Computed values

## RbCsNa2SeS (Imm2)
HSE06 hybrid DFT results
theoretical energy band gap: 3.1 eV

## V6Mo3Al2Zn (Immm, orthorhombic)
r2SCAN+SOC results
theoretical energy band gap: 0.0 eV